First-principles data

VAu3 (Pm-3m)
functional: r2SCAN meta-GGA
mass per unit volume: 15.58 g/cc
mean nearest-neighbour distance: 2.892 Å
lattice parameter along the a axis: 4.090 Å
⟨dNN⟩ (Au site, 12-fold coordination): 2.892 Å

Zn2CaSrSi2 (#164)
functional: MACE-MPA-0 (machine-learned potential)
single-crystal elastic constant C44: 31.64 GPa
Poisson's ratio νH in the Hill approximation: 0.212
vL (polycrystal): 4.765 km s⁻¹
polycrystalline transverse sound velocity: 2.881 km s⁻¹
θD from the mean sound velocity: 335.2 K